Cs6O(AsO4)Br in F-43m was studied in r²SCAN+rVV10, where its energy above hull equals 54 meV/atom, its cohesive energy equals 3.54 eV/atom and its density equals 4.42 g/cm³.

Within r²SCAN+rVV10, PdSbTe4 in P2/m is found to have a reflectance (450 nm) of 67 %, a reflectance (550 nm) of 73 %, a reflectance (633 nm) of 78 % and a reflectance (650 nm) of 78 %.

BaPd2Sb2 in I4/mmm was studied in r²SCAN+rVV10, where its plasma frequency equals 4.99 eV, its rms Fermi velocity equals 7.80 ×10⁵ m/s, its resistivity times mean free path equals 15.8 ×10⁻¹⁶ Ω m², its lowest plasma frequency equals 4.54 eV, its highest plasma frequency equals 5.79 eV and its resistivity times mean free path along best axis equals 13.0 ×10⁻¹⁶ Ω m².

Ti2RhSn in P4/mmm was studied in DFT-r2SCAN, where its mean Bader charge (Ti) equals 1.12 e, its mean Bader charge (Rh) equals -1.54 e and its mean Bader charge (Sn) equals -0.69 e.

AgNi(CO3)2 in C2/c was studied in r²SCAN+U, where its formation energy equals -1.17 eV per atom.

Cr4SnTe8 in R-3m was studied in r²SCAN+rVV10, where its formation energy equals -0.34 eV per atom.

Within DFT-r2SCAN, SrMg3GeN4 in Cm is found to have a mean electron effective mass of 0.28 electron masses.

TlCoMnSe3 in P21/m was studied in DFT-r2SCAN, where its volume equals 25.2 Å³ per atom.

PuAl4 in Imma was studied in DFT-r2SCAN, where its formation energy equals -0.32 eV per atom. When it is measured, the formation enthalpy is -0.3752 eV/atom.

MoIrPt in Imm2 was studied in DFT-r2SCAN, where its mean interband ε2 from 800 to 2500 nm equals 43.

Ba2EuV2O8 in R-3m was studied in DFT-r2SCAN, where its site moments (Eu) equals 6.74 μB and its site moments (V) equals 0.04 μB.

ZrTiIn2 in P4/mmm was studied in DFT-r2SCAN, where its states at the Fermi level equals 0.51 per eV per atom.

Within DFT-r2SCAN, HfTa5Mo6 in Immm is found to have a states at the Fermi level per eV per atom of its element (Hf 5d) of 0.75, a states at the Fermi level per eV per atom of its element (Ta 5d) of 0.46 and a states at the Fermi level per eV per atom of its element (Mo 4d) of 0.92.

Within DFT-r2SCAN, AgSc6S4 in Cmcm is found to have an electrons per atom (filled shells, Ag 4d) of 9.7, a band centre from the Fermi level (filled shells, Ag 4d) of -5.26 eV, an electrons per atom (filled shells, Sc 3d) of 1.9, a band centre from the Fermi level (filled shells, Sc 3d) of -2.70 eV, an electrons per atom (filled shells, S 3p) of 4.7 and a band centre from the Fermi level (filled shells, S 3p) of -5.56 eV.

Within DFT-r2SCAN, YMnInS3 in Pnma is found to have a field gradient Vzz (Y) of 7.55 ×10²¹ V/m², a field gradient's asymmetry (Y) of 0.56, a field gradient Vzz (Mn) of -5.35 ×10²¹ V/m², a field gradient's asymmetry (Mn) of 0.50, a quadrupole coupling size (Mn) of 42.7 MHz and a highest NQR line (Mn) of 12.3 MHz.

Within r²SCAN+rVV10, C23H18Ag2N12 in P1 is found to have an elastic constant (C24) of -3.1 GPa, an elastic constant (C25) of 2.5 GPa, an elastic constant (C26) of -2.8 GPa, an elastic constant (C34) of 0.9 GPa, an elastic constant (C35) of -2.0 GPa and an elastic constant (C36) of -0.2 GPa.